Calculated properties

InTe₂Se (space group P2₁/c, no. 14) by r2SCAN+rVV10 → magnetization M 0.00 μB per atom